Simulation summary

NiCu2Pt (space group #123) was studied in DFT (LDA), where its softest optical mode frequency at q = 0 (negative if unstable) equals 143.5 cm^-1. Within PET-MAD-S 1.6 (machine-learned potential), Li2BaP2 (space group #139) (remark: without LO-TO splitting) is found to have a highest optical phonon frequency at Γ of 404 cm^-1.